Simulation summary

With hybrid DFT (HSE06), we obtain for MgBe$_{3}$S$_{4}$ [Pmn2$_{1}$] a volume per atom of 16.2 Å3/atom.

With DFT (r2SCAN), we obtain for Ca5LaCoGe5 [P21/m] a volume per atom of 25.3 Å3/atom.

With DFT (r2SCAN), we obtain for Ta48MnSi15 [P1] a volume per atom of 16.8 Å3/atom.

With DFT (r2SCAN), we obtain for Hf$_{2}$Re [Cmcm] a volume per atom of 19.1 Å3/atom.

With DFT-PBEsol, we obtain for WRh [Pmma] a volume per atom of 14.4 Å3/atom.

With DFT (r2SCAN), we obtain for Sr3Ca3CuNi4O15 [P1] a volume per atom of 11.9 Å3/atom.

Calculations on Y2ThSiON4 [I4/mcm] with HSEsol yield a volume per atom of 12.0 Å3/atom.

With r2SCAN+D4, we obtain for Zr$_{2}$GeTe$_{2}$ [P$\bar{3}$c1] a volume per atom of 27.4 Å3/atom.

Calculations on Sr9Lu2Bi2Se9 [C2/m] with DFT (r2SCAN) yield a volume per atom of 30.7 Å3/atom.

Calculations on AlCo₂Nd [R3̄m, no. 166] with DFT (r2SCAN) yield a volume per atom of 16.6 Å3/atom.

With DFT (r2SCAN), we obtain for CaMgMo$_{6}$S$_{8}$ [P1] a volume per atom of 18.8 Å3/atom.

Calculations on Ir$_{2}$VAl [Fm$\bar{3}$m] with DFT (r2SCAN) yield a volume per atom of 13.9 Å3/atom.